First-principles data

[HSE06] hexagonal MoSi2, Cl(Si) defect (remark: this charge state isn't settled): shortest Cl–Mo separation, defect charge +1 = 2.38 Å, off-centre displacement of the Cl atom at charge +1 = 0.33 Å, shortest Cl–Mo separation, defect charge -1 = 2.42 Å, off-centre displacement of the Cl atom at charge -1 = 0.34 Å, shortest Cl–Mo separation, defect charge -3 = 2.35 Å, off-centre displacement of the Cl atom at charge -3 = 0.34 Å
[DD-RSH-CAM] 2H-MoTe2 (P63/mmc), Cl on Te's site: shortest Cl–Mo separation, defect charge 0 = 2.43 Å, off-centre displacement of the Cl atom at charge 0 = 0.26 Å